Computed values

## zinc-blende SiGe, (110) surface, 4.0 Å film, hydrogen-capped
r2SCAN results
ionization energy: 5.2 eV

## diamond cubic Si (Fd-3m), (111) surface, 12.6 Å film, hydrogen-capped
HSE06@PBE results
ionization energy: 5.1 eV

## Ge$_{5}$SiAsP$_{5}$ (Cm), 2D form, 3 layers
PBE+D3(BJ) results
remark: doubtful
ionization energy: 5.0 eV

## CdZnSSe (R3m), (11-20) surface, 12.0 Å film
PBE+D3(BJ) results
ionization energy: 5.7 eV

## Cd3SSe2 (I-4m2), (100) surface, 4.3 Å film
revPBE results
ionization energy: 5.6 eV

## Mo4S6TeSe, sheet
HSE06 results
remark: doubtful
ionization energy: 6.2 eV

## In$_{3}$GaN$_{4}$ (Cm), (010) surface, 3.5 Å film
r2SCAN results
ionization energy: 5.6 eV

## diamond (C), (110) surface, 5.1 Å film, hydrogen-capped
PBE results
ionization energy: 3.5 eV

## ferroelectric orthorhombic HfO$_{2}$, (100) surface, 7.9 Å film
rev-vdW-DF2 results
ionization energy: 7.3 eV

## In2Ga3As5 (Cm), (010) surface, 8.2 Å film
r2SCAN results
ionization energy: 5.2 eV

## Al$_{2}$TeS, 2D form
optB86b-vdW results
remark: doubtful
ionization energy: 5.1 eV

## AlSb, (110) slab, about 9 Å thick, with As for the outermost Sb
r2SCAN results
ionization energy: 5.2 eV

## gamma-P3N5 (Imm2), (100) surface, 3.9 Å film
r2SCAN results
ionization energy: 5.1 eV

## SrCaSi (Pnma), (010) surface, 9.8 Å film
PBE+D4 results
ionization energy: 2.9 eV

## GaS, 2D form
HSE06 results
ionization energy: 6.7 eV

## zinc-blende GaN (F-43m), (110) surface, 8.0 Å film
PW91 results
ionization energy: 5.8 eV
expt.: GaN (P63mc): ionisation energy = 7.5 eV (p-type; sum of electron affinity and band gap)

## BaHfS$_{3}$ (P3m1), (11-20) surface, 6.7 Å film
PBE0@PBE results
ionization energy: 6.4 eV

## InGa$_{4}$Sb$_{5}$ (R3m), (11-20) surface, 6.7 Å film
PBEsol results
ionization energy: 4.6 eV

## Ga$_{6}$Se$_{5}$S, 2D form
PBE+D3(BJ) results
remark: doubtful
ionization energy: 5.6 eV

## Ge5Si (Imm2), (010) surface, 12.1 Å film, hydrogen-capped
LDA results
ionization energy: 4.3 eV

## GaAl$_{5}$N$_{6}$, (10-10) slab, about 9 Å thick ({11-20} on the underlying hexagonal axes)
rSCAN results
ionization energy: 6.1 eV

## CSi$_{3}$ (P3m1), (11-20) surface, 8.4 Å film
PBE results
ionization energy: 4.6 eV

## GaP, (110) slab, about 12 Å thick, with Sb for the outermost P
PBE results
ionization energy: 4.1 eV

## karrooite (MgTi$_{2}$O$_{5}$) (Cmcm), (001) surface, 10.1 Å film
PBE results
ionization energy: 6.1 eV

## hexagonal-diamond Ge (P63/mmc), (10-10) surface, 6.9 Å film, hydrogen-capped
PBEsol results
ionization energy: 4.4 eV

## In$_{2}$GaP$_{2}$Sb (P3m1), (11-20) surface, 8.5 Å film
r2SCAN results
ionization energy: 5.1 eV

## InS (P6$_{3}$/mmc), 2D form, 2 layers
LDA results
ionization energy: 6.2 eV

## MoSeTe (P6$_{3}$mc), 2D form, 2 layers
LDA results
remark: doubtful
ionization energy: 4.3 eV

## ZrSn$_{3}$S$_{8}$ (P2/m), 2D form, 2 layers
HSE06@PBE results
ionization energy: 7.2 eV

## MgO (Fm-3m), (110) surface, 7.5 Å film
PBE+D3(BJ) results
ionization energy: 4.6 eV
expt.: MgO (Fm-3m): ionisation energy = 9.1 eV (UPS)

## SnPS$_{3}$ (R-3), 2D form, 1 layer
HSE06@PBE results
ionization energy: 6.2 eV

## WMoO$_{6}$ (Pm), 2D form, 1 layer
PBE results
remark: doubtful
ionization energy: 8.2 eV